IrH(PF₃)₂ on the Al/Ir-terminated (110) surface of IrAl by rev-vdW-DF2 → closest Ir(ads)–Al(surf) contact 2.54 angstrom, nearest-neighbour distance from adsorbate Ir to surface Ir 2.71 angstrom, closest H(ads)–Ir(surf) contact 1.71 angstrom, adsorbate Ir–P bond length 2.17 angstrom, maximum F-P bond length within the adsorbate 1.59 angstrom, adsorbate Ir–H bond length 1.87 angstrom